Within PBEsol, a single Ta adatom on monolayer 1T-ZrS2 (remark: the same calculation in r2SCAN+rVV10 missed its lab check on metal adatoms) is found to have an adsorption energy from the free atom (negative if bound) of -6.920 eV. inward diffusion of F at the Si/Ti-terminated TiSi(210) surface (axes b < c < a, the most weakly bound atom of an adsorbed layer of 10.3 F atoms/nm² (10 per cell), with the others left on the surface, from its most stable site on the surface to that up to 2.15 Å deep) was studied in RPBE + harmonic transition-state theory on rescaled rev-vdW-DF2 geometries and vibrations (remark: not checked against measurements; metastable, as a structure with a displaced host atom lies lower), where its log10 of the rate constant in s⁻¹ (200 °C) equals -13.9, its log10 of the rate constant in s⁻¹ (300 °C) equals -9.2 and its log10 of the rate constant in s⁻¹ (400 °C) equals -6.0. Within r²SCAN, the (001) surface of Bi2O2Se in I4/mmm (anti-ThCr2Si2-type structure, 18.4 Å slab, with a stepped cut in a cell of 3.89 × 7.79 Å, for the Bi atom 1.41 Å below the outermost atom) (remark: the clean faces are a reconstruction, which may need heat to form; may depend on the slab's thickness) is found to have a Bader charge of 1.53 e and a shortest Bi-O distance of 2.214 Å. Within HISS, carbon interstitial near the heterointerface of an amorphous HfO2 film on amorphous In3GaZn2O8 (0.9 Å into the amorphous In3GaZn2O8 from interface 2, bonded to 3 O at charge +4, bonded to 1 In + 2 O at charge +2) (remark: one site in one model; one charge is only metastable; includes a wider rearrangement of the stack; not converged with the cell's size; its depth differs with its charge; the same calculation in HSE06 missed its lab check) is found to have a transition level above valence band of amorphous In3GaZn2O8 (+4/+3) of 4.89 eV. one Pt atom on free-standing pristine monolayer WSe2 in the 1H phase, under 6% biaxial tension (adsorption site, 81-atom periodic sheet) was studied in HSE06+rVV10 on r²SCAN+rVV10 geometries, where its highest filled level relative to the vacuum (on the atom's side) equals -5.56 eV and its lowest empty level relative to the vacuum (on the atom's side) equals -4.45 eV. The reaction CH3(g) + H* → CH4(g) (abstraction by a radical) at a surface Ge atom next to Ge on H-covered Si(001)-2×1 (2.36 nm² cell) was studied in rev-vdW-DF2//r²SCAN+rVV10 (remark: r2SCAN+rVV10 missed its lab check on barriers), where its activation barrier (from the adsorbed state) equals -0.01 eV, its transition-state energy (relative to the separated reactants) equals -0.16 eV, its reverse barrier (from the adsorbed products) equals 1.60 eV and its overall barrier (largest rise from any state to a later one, desorption included) equals 0.13 eV. The reaction GeH3C4H9(g) → GeH2C4H9* + H* (dissociative adsorption) at neighbouring atoms of two dimers in one row (bare Si and bare Si) on Si(001)-(2×1) with all other surface sites capped by H (surface supercell of 2.36 nm²) was studied in r²SCAN+rVV10 (remark: not checked against measurements), where its adsorption energy before reaction (negative if bound) equals -0.53 eV and its reaction energy (from the separated reactants to the product) equals -2.79 eV. Within r²SCAN with half a core hole, an O atom (neighbours Zn at 1.95 Å (which has 4 O), Zn at 1.98 Å (4 O), In at 2.13 Å (5 O), In at 2.28 Å (5 O); 2.48 Å from the defect) at an O vacancy (charge 0; the missing O was bonded to 2 In and 2 Zn; nearest metals Zn at 1.7 Å, In at 1.9 Å, In at 2.3 Å, Zn at 2.3 Å and Zn at 2.9 Å) in amorphous indium zinc oxide with an atomic In:Zn ratio of 1:5 (remark: such values missed their lab check; a learned potential made the glass; it may ionize in a larger cell) is found to have a shift of the onset of the O K-edge absorption (relative to the same atom without the defect) of -0.33 eV and a shift of the centroid of the O K-edge absorption (relative to the same atom without the defect) of -0.30 eV. Within r²SCAN+rVV10, the initially clean α-Al2O3(1-102) surface after adsorption of 1.6 HF molecules per nm² (cell area 1.22 nm²) is found to have a mean Bader charge before the modification (surface O bonded to 1 H of the added atoms) of -1.70 e, a mean Bader charge after the modification (surface O bonded to 1 H of the added atoms) of -1.54 e, a mean length of the intact back bonds to Al before the modification (surface O bonded to 1 H of the added atoms) of 1.845 Å and a mean length of the intact back bonds to Al after the modification (surface O bonded to 1 H of the added atoms) of 1.994 Å. The reaction O-ZrI3* + H2O → O-ZrI2(OH)* + HI (co-reactant's ligand exchange; following O-H* + ZrI4 → O-ZrI3* + HI; the grafted Zr is bonded to one O and one OH of the surface) on OH-terminated α-cristobalite SiO2(101) with 4.9 OH nm⁻² as single silanols (simulation cell of area 1.63 nm²) was studied in transition-state theory on rev-vdW-DF2//r²SCAN+rVV10 (remark: r2SCAN+rVV10 missed its lab check on barriers), where its log10 of the rate constant of crossing the barrier in s⁻¹ (from the adsorbed state, 400 °C) equals 6.4. polar orthorhombic (Pca21) HfO2 with Nd on 6.25% of the cation sites and compensating vacancies on 1.56% of the O sites ((111) film at +2% biaxial strain, one quasi-random Hf30Nd2O63 cell, uniform polarization reversal with the polar and spacer layers swapping roles) was studied in HSE06 on r²SCAN+rVV10 geometries (remark: another path to the same state is lower; 4f levels left out), where its calculated band gap (at the transition state) equals 5.12 eV. Within r²SCAN, a Ga atom (with a share of the trapped electrons; neighbours O at 1.91, 1.91 and 1.94 Å; nearest metal Ga at 2.49 Å; 1.78 Å from the defect) at an O vacancy holding one H (charge -1; as H on metal; the missing O was bonded to 2 Ga and 1 Zn; nearest metals Ga at 1.2 Å, Ga at 1.8 Å, Zn at 2.1 Å, Ga at 3.4 Å and Ga at 3.7 Å) in amorphous gallium zinc oxide with an atomic Ga:Zn ratio of 1:1 (remark: a learned potential made the glass; metals trap two of the electrons) is found to have a gain of s electrons in the atom's sphere (relative to the same atom without the defect) of 0.12. Within ωB97M-V/SMD//B3LYP-D4, the aqueous oxidation of the Si-Si bond of Si(OH)3-Si(SiH3)3 (a cluster model of silicon) by H2O2 (3 further explicit waters, etchant at 1 mol/L, multistep oxidation) (remark: this method missed its lab check) is found to have a Gibbs energy of the reactant complex relative to the separated reactants (25 °C) of 16.8 kJ/mol, a Gibbs energy of the intermediate relative to the separated reactants (adduct, 25 °C) of 78.1 kJ/mol, a Gibbs energy of the second transition state relative to the separated reactants (Si-O forms, Si-Si breaks, O-O breaks and 2 H transfers, 25 °C) of 93.2 kJ/mol and a Gibbs energy of the product complex relative to the separated reactants (25 °C) of -501.4 kJ/mol. La diffusion in fcc Rh (bulk) was studied in PBEsol (remark: the same calculation in r2SCAN missed its lab check), where its migration barrier of the pair of substitutional La and a vacancy on Rh sites equals 2.15 eV. Within HSE06-D3(BJ)//r²SCAN+rVV10, the reaction Fe* + SiF4(g) → [1 Si in Fe's place, with 1 F adsorbed]* + FeF3(g) at a top Fe atom (originally bonded to 5 O) on clean α-Fe2O3(01-12) (cell area 1.35 nm²) (remark: not checked against measurements; a state may be metastable) is found to have a reaction energy of the conversion of 1.78 eV. Within r²SCAN, H at an O vacancy near the interface of SiO2 with the polar faces of 4H-SiC (2.6 Å from interface 1 on the amorphous SiO2 side, Si-face (0001) 4H-SiC/SiO2 interface) (remark: one site in one model; shallow levels aren't counted; the passivant doesn't stay bonded at the defect) is found to have a stable charge with the Fermi level at the VBM of 4H-SiC of 1 e and a stable charge with the Fermi level at the CBM of 4H-SiC of -1 e. Within transition-state theory on RPBE with r²SCAN+rVV10's prefactor, a single Mo adatom on Al(111) with 0.25 ML Mg substituted into the top layer (remark: not checked against measurements; the adatom is metastable, as it's lower once it enters or rearranges the surface; functionals disagree on its spin; the added element's arrangement is assumed; the prefactor is assumed, and may be tenfold off) is found to have a rate per path of exchange with a surface atom (25 °C) of 2e+06 s⁻¹, a rate per path of exchange with a surface atom (100 °C) of 3.5e+07 s⁻¹, a rate per path of exchange with a surface atom (250 °C) of 9.1e+08 s⁻¹ and a rate per path of exchange with a surface atom (400 °C) of 5.5e+09 s⁻¹. The band of the rock of CH3 bonded to Si (mixed with the antisymmetric Si-C stretch of CH3 bonded to Si; the 3rd highest in wavenumber of 3 such; one mode per cell) at the reacting site after the step N-H* + SiMe3(NMe2) → N-SiMe3* + HNMe2 on (10-10) face of AlN whose topmost Al atoms each carry one NH2 and whose topmost N atoms each carry one H (simulation cell of 0.9 nm²) was studied in rev-vdW-DF2 (remark: not checked against measurements; the product may have lower forms), where its infrared intensity (per cell, field normal to the surface) equals 0.1 km/mol. An ordered alloy with Al substituting for 1 of 8 Ti atoms in TiN in Fm-3m (neutral Ti7AlN8 cell of symmetry Fm-3m, in tension along [100], other stresses relaxed) was studied in r²SCAN, where its volume change (at 15% tensile strain) equals 10.1 %, its volume change (at 17.5% tensile strain) equals 11.8 % and its volume change (at 20% tensile strain) equals 13.6 %. Within r²SCAN, an added sulfur atom in amorphous Ti35Si22N43 (in one cell, at the highest saddle of the easiest endless path, with nearby atoms Ti 2.29, Ti 2.30, Si 2.39, Ti 2.46, Si 2.59 Å away) (remark: a learned potential made the glass) is found to have an imaginary vibrational frequency of S in the fixed host (lowest of three modes) of 112 cm⁻¹, a vibrational frequency of S in the fixed host (middle of three modes) of 228 cm⁻¹ and a vibrational frequency of S in the fixed host (highest of three modes) of 430 cm⁻¹. the Nb–N hydrolysis step in wet etching of surface-oxidized niobium nitride by pure water (NbO(OH)2-NHNbO(OH)2 cluster) (pure-water hydrolysis, 3 explicit water molecules added) was studied in ωB97M-V/SMD//B3LYP-D4 (remark: this method missed its lab check; includes the metal's uptake of water; the metal may hold too few waters; forms with a further bridge, which can be much lower, were left out), where its Gibbs energy of the reactant complex relative to the separated reactants (25 °C) equals -81.8 kJ/mol, its Gibbs energy of the transition state relative to the separated reactants (Nb-N breaks, 25 °C) equals -53.8 kJ/mol and its Gibbs energy of the product complex relative to the separated reactants (25 °C) equals -128.3 kJ/mol. Within r²SCAN, an ordered alloy with Mn on 1 of 16 Cu sites in Cu in Fm-3m (neutral Cu15Mn cell of symmetry Im-3m, in tension along [110], other stresses relaxed) is found to have a transverse strain (along [001], at 1% tensile strain) of -0.8 %, a transverse strain (along [001], at 2.5% tensile strain) of -2.1 %, a transverse strain (along [001], at 5% tensile strain) of -4.5 %, a transverse strain (along [001], at 6.2% tensile strain) of -5.8 %, a transverse strain (along [001], at 6.9% tensile strain) of -6.6 % and a transverse strain (along [001], at 7.5% tensile strain) of -7.3 %. a germanium vacancy close to the interface between SiO2 and Si0.5Ge0.5(001) strained to the Si lattice constant (2.1 Å within the Si0.5Ge0.5 at interface 1, 2×Ge + 2×Si bonds at the site, EF = VBM(Si0.5Ge0.5), referenced to Ge) was studied in r²SCAN (remark: one site in one model; the defect moves or rebonds away from this site; its rebonding leaves an atom further out short of a bond; not checked against measurements), where its formation energy (charge -2) equals 2.10 eV. Within PBEsol on rescaled r²SCAN geometries, S at a vacancy trap on the Ta sublattice of TaN in P-6m2 (S coordinated by 2 N, vacancy formation energy included, S from H2S releasing H2, removed Ta referenced to elemental Ta) (remark: not checked against measurements) is found to have a solution energy (without zero-point energy) of 6.04 eV and a solution energy (with zero-point energy from r2SCAN) of 5.96 eV. Within LAK on r²SCAN geometries, an O atom (bonded to 3 In and 1 Zn; 3.09 Å from the defect) at interstitial H (charge +1; as a hydroxyl; nearest metals Zn at 2.4 Å, In at 2.6 Å, In at 2.7 Å, In at 2.8 Å and Zn at 2.8 Å) in amorphous indium zinc oxide with an atomic In:Zn ratio of 5:1 (remark: such values missed their lab check; a learned potential made the glass) is found to have a quadrupole coupling C_Q of ¹⁷O of 4.12 MHz. Fe diffusion via vacancies in TiSi2 in Cmcm (on the Ti site, paired with a V_Ti, axes a < c < b) was studied in r²SCAN (remark: this method missed its lab check; an upper bound), where its activation energy of diffusion at a fixed vacancy concentration equals 4.17 eV. Within r²SCAN ΔSCF on r²SCAN+rVV10 geometries, an I atom (bonded to Si, and to Si of the surface) of intact adsorbed SiI4 on bare Pnma-NiSi(010) (shortest cell edge along b) (areal coverage of 0.89 per square nanometer) (remark: its lab check passed, but had no case like this; the thin slab distorts; the surface is metastable, as it has a lower form; partly dissociated, with a bond stretched by over 18%; at best metastable, as a reacted form is lower) is found to have a core-level I 3d5/2 binding energy (from the Fermi level, calibrated to one measured line) of 619.84 eV. Within r²SCAN on HSE06 geometries, the Al_Si defect in zircon-type ZrSiO4 (charge +1, spin 1, about C2 symmetry, nucleus: Si with 4 O at 1.62 to 1.63 Å, 3.28 Å from the atom with the most spin, mean of 2 alike) (remark: a lower, rearranged state exists; the isotropic part lacks core polarization) is found to have an isotropic ²⁹Si hyperfine coupling a of 3.07 MHz and an axial ²⁹Si hyperfine coupling b (A∥ = a + 2b) of -0.16 MHz. A vanadium atom occupying a Hf lattice site in m-HfO2 (charge +2, spin 1/2, about C1 symmetry, nucleus: V with 6 O at 1.73 to 2.25 Å, part of the defect, 2.85 Å from the atom with the most spin) was studied in HSE06 (remark: transition-metal guests' couplings missed their lab check; a lower, rearranged state exists), where its isotropic ⁵¹V hyperfine coupling a equals -3.81 MHz and its axial ⁵¹V hyperfine coupling b (A∥ = a + 2b) equals 0.86 MHz. Ir randomly substituted for W in W in Im-3m (c = 3.0/100 per lattice site) was studied in LDA on PBEsol geometries, where its density of states at the Fermi level equals 0.59 states/(eV atom). The Nb_Ru defect in RuAl in Pm-3m (chemical potentials bounded by the elemental phases or spontaneous vacancy formation, competing compounds not considered) was studied in r²SCAN (remark: not checked against measurements), where its solution energy (Ru-rich, Nb from bulk Nb) equals 0.57 eV and its solution energy (Al-rich, Nb from bulk Nb) equals -0.85 eV. The etch step (*Ge)GeCl3 → *GeCl + GeCl2(g) (GeCl2 leaving; once the site has reacted with 2 HCl) on hydrogen-terminated germanium (111) with one Ge-H bond per top-layer atom (in-plane cell area of 1.25 nm²) was studied in transition-state theory on HSE06-D3(BJ)//r²SCAN+rVV10 (remark: r2SCAN+rVV10 missed its lab check on barriers), where its log10 of the rate constant of crossing the barrier in s⁻¹ (25 °C) equals -3.6, its log10 of the rate constant of crossing the barrier in s⁻¹ (250 °C) equals 3.7 and its log10 of the rate constant of crossing the barrier in s⁻¹ (600 °C) equals 7.7.